{"compound": "LuIn2Al", "space_group": "P4/mmm", "system": "on the lattice of LuIn2Ga", "method": "PBEsol", "Voigt–Reuss–Hill shear modulus [GPa]": 36.68, "Young's modulus (Voigt–Reuss–Hill average) [GPa]": 93.58, "C11 [GPa]": 118.6, "C12 [GPa]": 46.20, "C13 [GPa]": 47.02, "C33 [GPa]": 108.8}